{"compound": "amorphous InGaZnO with metal composition In:Ga:Zn = 3:1:2 in atomic ratio", "method": "r2SCAN meta-GGA", "remark": "a learned potential made the glass", "fraction of 4-fold coordinated Ga atoms [%]": 73, "fraction of 5-fold coordinated Ga atoms [%]": 25, "fraction of 6-fold coordinated Ga atoms [%]": 2}